Calculations on a (111) slab of L12 AgPt<sub>3</sub> (9.1 Å film) with RPBE (remark: doubtful: it includes the strain energy of another functional's geometry) yield a surface energy of 0.84 J/m2.
With PBE0@PBE, we obtain for an isolated sheet of α-platinic oxide (P6<sub>3</sub>mc) (2 layers) an ionization energy of 8.57 eV.
Calculations on an isolated sheet of SnCuO<sub>2</sub> with PBE (remark: doubtful) yield a density of states within about 0.4 eV of the Fermi level of 0.317 states/eV per atom.
Calculations on C-site Ge (Ge<sub>C</sub>) (site 1 of 2) in triclinic SiCO<sub>4</sub> (P1) (1 in 4) with HSE06@PBE yield a calculated widest gap near the Fermi level of 7.205 eV and a calculated gap between filled and empty levels of 7.205 eV.
Calculations on the (10-11) surface of MgAl2 (P-3m1) (10.1 Å film) with PBEsol yield a surface energy of 0.81 J/m2.
With PBE, we obtain for a (100) slab of B27 titanium monosilicide (12.9 Å film) a density of states within about 0.2 eV of the Fermi level of 0.531 states/eV per atom.
With PBE+D3, we obtain for Sn-site In (In<sub>Sn</sub>) in trigonal ordered Sn<sub>0.5</sub>Si<sub>1.5</sub>GeC (P3m1) (1 in 4) a density of states within about 0.4 eV of the Fermi level of 0.120 states/eV per atom.
Calculations on 1T-platinum(IV) selenide (under -1.5% of biaxial strain in the (0001) plane) with LDA yield a density of states within about 0.4 eV of the Fermi level of 0.272 states/eV per atom.
With revPBE, we obtain for orthorhombic ordered Ba<sub>0.5</sub>Sr<sub>0.5</sub>PbO<sub>3</sub> (Imm2) a formation energy of -1.55 eV/atom.
With PBEsol, we obtain for rock-salt TiN (Fm-3m) a density of states within about 0.2 eV of the Fermi level of 0.401 states/eV per atom and a mean Fermi velocity of 7.365 10⁵ m/s.
With revTPSS, we obtain for monoclinic MnFeS<sub>2</sub>O<sub>8</sub> (C2/m) a net magnetic moment of 0.75 μB/atom.
Calculations on orthorhombic Al<sub>6</sub>As<sub>4</sub>BiSb (C222) with PBEsol yield a formation energy of -0.26 eV/atom.